Relaxed structures from a DFT study of S on P's site at the P core of the Lomer edge dislocation in InP (F-43m)

They can include metastable forms and reference structures, such as a clean host or a free molecule. Learned potentials proposed many of the starting structures, and made any amorphous part.

The defect in the dipole's cell (In280P279S, charge +1), relaxed in r2SCAN:
560
Lattice="20.6708 -20.9767 -2.0937 20.6722 20.9767 2.0832 0 0 16.707" pbc="T T T"
In 20.703 -18.764 -0.006
P 22.859 -17.26 -0.006
P 18.729 -17.21 -0.005
In 21.261 -12.776 -0.006
In 25.395 -12.805 -0.007
In 17.208 -12.646 -0.004
In 13.135 -12.444 -0.003
P 23.346 -11.262 -0.007
P 27.553 -11.348 -0.008
P 19.284 -11.202 -0.005
P 11.023 -11.095 -0.002
P 15.235 -11.094 -0.003
In 8.951 -6.917 -0.002
In 13.094 -6.915 -0.003
In 17.191 -6.824 0
In 21.196 -6.742 -0.006
In 25.356 -6.739 -0.006
In 29.592 -6.657 -0.01
In 33.811 -6.654 -0.009
P 11.022 -5.535 -0.003
P 6.932 -5.436 -0.002
P 15.112 -5.43 -0.003
P 19.131 -5.213 0.002
P 23.233 -5.224 -0.008
P 27.419 -5.182 -0.015
P 35.974 -5.176 -0.009
P 31.698 -5.062 -0.01
In 9.645 -1.229 -0.003
In 12.383 -1.225 -0.004
In 1.568 -0.768 -0.001
In 5.721 -0.849 -0.002
In 16.3 -0.847 -0.008
In 20.447 -0.763 -0.017
In 24.691 -0.725 -0.019
In 38.703 -0.735 -0.01
In 28.982 -0.649 -0.011
In 34.426 -0.646 -0.01
P 25.051 -2.237 2.046
In 21.973 2.272 2.01
P 20.23 -20.21 2.083
In 23.123 -15.786 2.082
In 19.003 -15.744 2.083
P 21.111 -14.251 2.083
P 25.279 -14.312 2.082
P 17.119 -14.081 2.084
In 19.295 -9.757 2.084
In 23.362 -9.763 2.082
In 27.551 -9.801 2.081
In 11.024 -9.689 2.086
In 15.221 -9.69 2.085
P 8.923 -8.324 2.086
P 13.124 -8.322 2.085
P 25.452 -8.258 2.08
P 17.276 -8.249 2.085
P 21.314 -8.22 2.082
P 29.624 -8.208 2.079
In 11.024 -4.127 2.086
In 7.064 -4.018 2.086
In 14.979 -4.015 2.086
In 18.9 -3.75 2.089
In 23.005 -3.756 2.086
In 27.294 -3.684 2.075
In 36.132 -3.663 2.079
In 31.714 -3.516 2.079
P 9.073 -2.578 2.087
P 12.974 -2.573 2.084
P 5.255 -2.281 2.087
P 16.788 -2.272 2.083
P 20.894 -2.191 2.088
P 38.342 -2.207 2.078
P 29.376 -2.119 2.077
P 34.029 -2.115 2.079
In 8.498 2.004 2.086
In 13.525 2.007 2.084
In 4.21 2.179 2.088
In 17.803 2.182 2.07
In 26.107 2.248 2.067
In 37.285 2.251 2.078
In 29.919 2.764 2.075
In 33.471 2.761 2.079
P 11.019 3.209 2.086
P 6.457 3.611 2.087
P 15.572 3.613 2.084
P 19.821 3.727 2.087
P 23.982 3.753 2.102
P 27.807 4.071 2.082
P 35.577 4.072 2.08
P 31.694 4.475 2.08
In 8.943 8.009 2.086
In 13.098 8.011 2.085
In 17.315 8.18 2.082
In 21.451 8.211 2.079
In 25.508 8.334 2.081
In 29.587 8.531 2.081
P 11.021 9.607 2.085
P 15.158 9.63 2.084
P 19.365 9.716 2.083
P 23.432 9.775 2.082
P 27.484 9.877 2.082
In 25.528 14.144 2.081
In 17.362 14.241 2.084
In 21.515 14.236 2.083
P 23.59 15.747 2.083
P 19.479 15.751 2.083
In 20.703 -18.765 4.172
P 22.859 -17.26 4.171
P 18.729 -17.211 4.172
In 21.261 -12.776 4.171
In 25.395 -12.806 4.17
In 17.208 -12.647 4.173
In 13.135 -12.444 4.173
P 23.347 -11.263 4.17
P 27.554 -11.348 4.169
P 19.284 -11.202 4.172
P 11.024 -11.095 4.174
P 15.235 -11.095 4.173
In 8.952 -6.917 4.175
In 13.094 -6.916 4.173
In 17.19 -6.827 4.173
In 21.195 -6.748 4.171
In 25.362 -6.745 4.17
In 29.595 -6.659 4.169
In 33.813 -6.655 4.168
P 11.023 -5.535 4.174
P 6.933 -5.436 4.175
P 15.113 -5.431 4.173
P 19.131 -5.219 4.172
P 23.237 -5.232 4.17
P 27.422 -5.183 4.17
P 35.975 -5.175 4.168
P 31.7 -5.063 4.169
In 9.652 -1.225 4.174
In 12.392 -1.226 4.174
In 24.864 -0.854 4.17
In 1.568 -0.768 4.176
In 5.722 -0.849 4.175
In 16.313 -0.848 4.172
In 20.424 -0.776 4.173
In 29.009 -0.657 4.169
In 38.703 -0.735 4.167
In 34.426 -0.647 4.168
P 7.934 0.615 4.175
P 14.111 0.62 4.173
P 3.752 0.735 4.176
P 18.291 0.754 4.172
S 22.485 0.787 4.171
P 26.718 0.849 4.171
P 36.688 0.829 4.167
P 30.579 1.387 4.169
P 32.811 1.376 4.169
In 11.018 4.804 4.174
In 6.651 5.102 4.175
In 15.381 5.107 4.173
In 19.58 5.216 4.172
In 23.705 5.252 4.171
In 27.699 5.51 4.17
In 35.692 5.508 4.168
In 31.697 5.83 4.169
P 8.918 6.444 4.174
P 13.119 6.445 4.173
P 17.424 6.67 4.172
P 21.599 6.734 4.171
P 25.598 6.896 4.17
P 29.59 7.136 4.169
P 33.801 7.139 4.168
In 11.026 11.167 4.174
In 15.169 11.18 4.173
In 19.352 11.22 4.172
In 23.42 11.224 4.17
In 27.499 11.284 4.17
P 17.264 12.721 4.173
P 25.444 12.722 4.17
P 13.095 12.77 4.173
P 21.401 12.757 4.171
In 19.703 17.237 4.172
In 23.819 17.211 4.171
P 21.835 18.755 4.171
P 23.981 3.753 6.24
P 20.23 -20.21 6.26
In 23.123 -15.786 6.259
In 19.003 -15.744 6.26
P 21.111 -14.251 6.26
P 25.279 -14.312 6.259
P 17.119 -14.081 6.261
In 19.295 -9.757 6.261
In 23.362 -9.763 6.259
In 27.551 -9.801 6.258
In 11.024 -9.69 6.262
In 15.221 -9.69 6.261
P 8.922 -8.325 6.263
P 13.124 -8.322 6.261
P 25.452 -8.258 6.259
P 17.276 -8.249 6.26
P 21.314 -8.22 6.261
P 29.624 -8.208 6.259
In 11.024 -4.128 6.263
In 7.064 -4.018 6.263
In 14.979 -4.015 6.261
In 18.9 -3.75 6.254
In 23.006 -3.756 6.255
In 27.295 -3.685 6.264
In 36.132 -3.663 6.257
In 31.714 -3.516 6.258
P 9.073 -2.579 6.26
P 12.974 -2.574 6.264
P 5.255 -2.282 6.264
P 16.788 -2.272 6.262
P 20.895 -2.192 6.256
P 25.052 -2.238 6.295
P 38.342 -2.207 6.255
P 29.377 -2.119 6.262
P 34.029 -2.115 6.257
In 8.499 2.005 6.263
In 13.525 2.007 6.262
In 4.21 2.179 6.265
In 17.803 2.183 6.273
In 26.106 2.249 6.274
In 21.973 2.27 6.331
In 37.285 2.251 6.255
In 29.919 2.764 6.263
In 33.471 2.76 6.258
P 11.019 3.209 6.262
P 6.457 3.611 6.263
P 15.572 3.614 6.262
P 19.822 3.727 6.257
P 27.806 4.071 6.257
P 35.577 4.072 6.256
P 31.694 4.475 6.257
In 8.943 8.008 6.263
In 13.098 8.011 6.263
In 17.315 8.179 6.262
In 21.451 8.211 6.263
In 25.508 8.334 6.259
In 29.587 8.531 6.258
P 11.021 9.607 6.262
P 15.158 9.63 6.262
P 19.365 9.716 6.261
P 23.432 9.775 6.259
P 27.484 9.877 6.258
In 25.528 14.144 6.259
In 17.362 14.241 6.261
In 21.516 14.236 6.26
P 23.59 15.747 6.26
P 19.48 15.751 6.26
In 20.703 -18.764 8.348
P 22.859 -17.26 8.348
P 18.73 -17.21 8.348
In 21.261 -12.776 8.348
In 25.395 -12.805 8.347
In 17.208 -12.647 8.349
P 23.346 -11.262 8.348
P 27.553 -11.348 8.347
P 19.283 -11.202 8.349
P 15.235 -11.094 8.349
In 13.093 -6.916 8.35
In 17.191 -6.824 8.345
In 21.196 -6.743 8.348
In 25.356 -6.739 8.346
In 29.592 -6.657 8.348
In 33.811 -6.654 8.346
P 15.112 -5.431 8.349
P 19.131 -5.213 8.342
P 23.233 -5.225 8.349
P 35.974 -5.176 8.345
P 31.698 -5.062 8.347
In 38.704 -0.735 8.344
In 34.425 -0.646 8.346
P 22.469 0.758 8.343
P 36.689 0.829 8.344
P 30.579 1.379 8.348
P 32.812 1.376 8.346
In 23.708 5.23 8.346
In 27.7 5.508 8.348
In 35.692 5.508 8.345
In 31.698 5.83 8.346
P 17.427 6.667 8.349
P 21.602 6.724 8.346
P 25.594 6.887 8.341
P 29.59 7.136 8.345
P 33.802 7.139 8.345
In 23.42 11.223 8.348
In 27.499 11.283 8.347
P 17.264 12.721 8.35
P 25.444 12.721 8.347
P 21.401 12.756 8.348
In 19.703 17.237 8.349
In 23.819 17.21 8.348
P 21.835 18.755 8.348
In 13.134 -12.444 8.35
P 11.023 -11.095 8.35
In 8.95 -6.918 8.352
P 11.022 -5.536 8.351
P 6.932 -5.436 8.351
P 27.419 -5.182 8.355
In 9.645 -1.229 8.35
In 12.383 -1.225 8.352
In 1.568 -0.768 8.353
In 5.721 -0.849 8.352
In 16.3 -0.846 8.353
In 20.447 -0.764 8.361
In 24.692 -0.726 8.36
In 28.982 -0.649 8.35
P 7.932 0.615 8.352
P 14.098 0.621 8.351
P 3.752 0.735 8.353
P 18.274 0.74 8.354
P 26.704 0.828 8.353
In 11.018 4.804 8.351
In 6.651 5.102 8.352
In 15.382 5.106 8.352
In 19.582 5.204 8.361
P 8.918 6.444 8.351
P 13.119 6.445 8.351
In 11.026 11.167 8.351
In 15.169 11.181 8.351
In 19.352 11.219 8.35
P 13.095 12.77 8.351
P 20.23 -20.21 10.437
In 23.123 -15.786 10.436
In 19.003 -15.744 10.437
P 21.111 -14.25 10.437
P 25.279 -14.312 10.436
P 17.119 -14.08 10.438
In 19.294 -9.755 10.437
In 23.361 -9.761 10.435
In 27.548 -9.798 10.435
In 11.022 -9.69 10.439
In 15.221 -9.688 10.436
P 8.919 -8.328 10.439
P 13.122 -8.322 10.438
P 25.45 -8.254 10.436
P 17.276 -8.246 10.434
P 21.312 -8.217 10.437
P 29.622 -8.207 10.437
In 11.019 -4.128 10.44
In 7.06 -4.019 10.44
In 14.973 -4.017 10.439
In 18.887 -3.763 10.438
In 23.008 -3.738 10.437
In 27.266 -3.661 10.437
In 36.129 -3.663 10.433
In 31.704 -3.511 10.435
P 9.068 -2.58 10.439
P 12.968 -2.575 10.44
P 5.253 -2.282 10.441
P 16.781 -2.276 10.438
P 20.874 -2.218 10.438
P 25.041 -2.207 10.438
P 38.341 -2.207 10.432
P 29.368 -2.117 10.437
P 34.026 -2.115 10.433
In 8.498 2.005 10.44
In 13.525 2.01 10.44
In 4.21 2.179 10.441
In 17.815 2.187 10.443
In 22.001 2.222 10.441
In 26.105 2.255 10.441
In 37.286 2.252 10.432
In 29.921 2.763 10.437
In 33.472 2.76 10.434
P 11.017 3.21 10.439
P 6.457 3.611 10.44
P 15.574 3.613 10.439
P 19.844 3.717 10.438
P 23.983 3.763 10.434
P 27.811 4.072 10.435
P 35.579 4.072 10.433
P 31.696 4.475 10.434
In 8.943 8.009 10.44
In 13.098 8.011 10.439
In 17.316 8.177 10.439
In 21.452 8.203 10.437
In 25.505 8.326 10.433
In 29.586 8.53 10.434
P 11.021 9.607 10.44
P 15.159 9.629 10.438
P 19.367 9.712 10.437
P 23.432 9.771 10.434
P 27.481 9.873 10.433
In 25.527 14.143 10.436
In 17.362 14.241 10.438
In 21.516 14.235 10.437
P 23.59 15.747 10.436
P 19.48 15.751 10.437
In 20.703 -18.764 12.525
P 22.859 -17.26 12.524
P 18.73 -17.21 12.525
In 21.261 -12.775 12.525
In 25.394 -12.804 12.524
In 17.208 -12.645 12.526
In 13.136 -12.442 12.527
P 23.346 -11.261 12.524
P 27.552 -11.347 12.523
P 19.283 -11.2 12.526
P 11.024 -11.094 12.528
P 15.236 -11.091 12.526
In 8.949 -6.919 12.527
In 13.09 -6.917 12.527
In 17.186 -6.831 12.526
In 21.196 -6.74 12.525
In 25.355 -6.735 12.523
In 29.586 -6.651 12.523
In 33.808 -6.652 12.522
P 11.02 -5.537 12.527
P 6.931 -5.437 12.528
P 15.109 -5.433 12.527
P 19.123 -5.224 12.525
P 23.233 -5.223 12.524
P 27.414 -5.173 12.523
P 35.973 -5.176 12.521
P 31.696 -5.06 12.522
In 9.645 -1.228 12.527
In 12.382 -1.225 12.527
In 1.567 -0.768 12.53
In 5.721 -0.849 12.529
In 16.304 -0.845 12.526
In 20.46 -0.762 12.525
In 24.683 -0.732 12.524
In 38.703 -0.735 12.52
In 28.974 -0.646 12.523
In 34.425 -0.646 12.522
P 7.931 0.616 12.528
P 14.098 0.62 12.526
P 3.751 0.735 12.53
P 18.278 0.738 12.525
P 22.475 0.767 12.524
P 26.698 0.826 12.524
P 36.689 0.829 12.52
P 30.579 1.378 12.522
P 32.812 1.376 12.522
In 11.017 4.805 12.527
In 6.651 5.102 12.529
In 15.382 5.108 12.526
In 19.585 5.198 12.525
In 23.71 5.234 12.524
In 27.7 5.51 12.523
In 35.693 5.508 12.522
In 31.698 5.831 12.523
P 8.917 6.444 12.528
P 13.119 6.446 12.527
P 17.429 6.665 12.526
P 21.602 6.724 12.525
P 25.596 6.891 12.524
P 29.591 7.137 12.523
P 33.803 7.14 12.522
In 11.024 11.168 12.528
In 15.168 11.18 12.527
In 19.353 11.216 12.526
In 23.42 11.22 12.524
In 27.496 11.278 12.523
P 17.265 12.719 12.526
P 25.443 12.719 12.523
P 13.095 12.77 12.528
P 21.402 12.754 12.525
In 19.702 17.237 12.525
In 23.817 17.21 12.524
P 21.834 18.755 12.525
P 20.23 -20.21 14.613
In 23.122 -15.786 14.613
In 19.002 -15.744 14.613
P 21.111 -14.25 14.613
P 25.279 -14.312 14.612
P 17.119 -14.08 14.614
In 19.294 -9.755 14.615
In 23.361 -9.761 14.613
In 27.548 -9.798 14.611
In 11.023 -9.69 14.616
In 15.221 -9.688 14.616
P 8.922 -8.325 14.617
P 13.123 -8.322 14.616
P 25.45 -8.254 14.611
P 17.276 -8.246 14.618
P 21.312 -8.217 14.613
P 29.622 -8.207 14.609
In 11.019 -4.128 14.615
In 7.06 -4.019 14.616
In 14.973 -4.017 14.614
In 18.887 -3.763 14.613
In 23.008 -3.738 14.612
In 27.266 -3.66 14.61
In 36.129 -3.663 14.609
In 31.704 -3.511 14.61
P 9.068 -2.58 14.615
P 12.968 -2.575 14.615
P 5.253 -2.282 14.617
P 16.781 -2.276 14.613
P 20.873 -2.217 14.612
P 25.041 -2.207 14.611
P 38.341 -2.207 14.609
P 29.368 -2.117 14.609
P 34.026 -2.115 14.61
In 8.499 2.005 14.617
In 13.525 2.01 14.613
In 4.21 2.179 14.618
In 17.814 2.187 14.608
In 22.001 2.222 14.607
In 26.105 2.255 14.607
In 37.286 2.251 14.608
In 29.921 2.762 14.608
In 33.472 2.76 14.61
P 11.017 3.21 14.616
P 6.457 3.611 14.617
P 15.573 3.613 14.613
P 19.844 3.716 14.612
P 23.982 3.763 14.615
P 27.811 4.072 14.611
P 35.579 4.072 14.61
P 31.696 4.474 14.611
In 8.942 8.009 14.616
In 13.098 8.011 14.615
In 17.316 8.177 14.613
In 21.452 8.203 14.612
In 25.506 8.326 14.614
In 29.587 8.531 14.611
P 11.02 9.607 14.616
P 15.159 9.629 14.615
P 19.367 9.712 14.615
P 23.432 9.771 14.613
P 27.481 9.873 14.614
In 25.526 14.143 14.611
In 17.361 14.241 14.614
In 21.515 14.235 14.613
P 23.589 15.746 14.612
P 19.479 15.75 14.613
P 7.932 0.615 16.705
P 14.098 0.621 16.702
P 3.752 0.735 16.706
P 18.273 0.74 16.696
P 22.468 0.759 16.706
P 26.704 0.828 16.695
P 36.689 0.829 16.697
P 30.579 1.379 16.697
P 32.812 1.376 16.699
In 11.018 4.804 16.704
In 6.651 5.102 16.705
In 15.381 5.106 16.7
In 19.582 5.204 16.689
In 23.708 5.23 16.703
In 27.7 5.509 16.698
In 35.692 5.508 16.698
In 31.698 5.831 16.698
P 8.918 6.444 16.705
P 13.119 6.445 16.704
P 17.427 6.667 16.703
P 21.602 6.724 16.704
P 25.594 6.887 16.706
P 29.59 7.137 16.7
P 33.802 7.14 16.698
In 11.024 11.168 16.704
In 15.168 11.181 16.702
In 19.352 11.219 16.701
In 23.42 11.224 16.7
In 27.498 11.283 16.7
P 17.264 12.721 16.703
P 25.444 12.721 16.7
P 13.094 12.77 16.703
P 21.401 12.756 16.701
In 19.701 17.237 16.702
In 23.817 17.21 16.701
P 21.834 18.755 16.701
